DFT results

TcAl3 (Immm); r²SCAN+rVV10 (remark: the magnetic order is undecided); magnetic moment: 0.00 Bohr magnetons per atom
Ni2FeSbO6 (R3); r²SCAN+U; magnetic moment: 0.10 Bohr magnetons per atom